DFT results

| Crystal | Case | Functional | Remark | Relative decrease in lattice thermal conductivity κ$_{L}$ at room temperature [%] | Additional thermal resistivity at room temperature [m K/kW] |
|---|---|---|---|---|---|
| rocksalt magnesia | interstitial fluorine, 1×10²⁰ cm⁻³ of defects in the -1 charge state, neglecting phonon-carrier scattering | PBEsol (partly with r2SCAN force constants) + T-matrix and Boltzmann transport | the same calculation in r2SCAN missed its lab check on dopants that give free carriers; the defect's scattering is probably a little low; may not be converged in the phonon mesh | 34 | 9.6 |